Simulation summary

nitrogen diffusion along the CSL heterointerface of Mo(110) and Ti(0001), domain matching at 15:14 surface unit cells, 0.4° twist, Ti carrying strains of 1.4% and -0.6% by r2SCAN (remark: this method missed its lab check; an idealized interface; may depend on the cell's width; some host atoms leave their sites in the lowest form; the defect probably lies lower away from the interface; a lower structure of the clean boundary exists) => energy of the N interstitial relative to the lowest-energy N configuration there 0.00 eV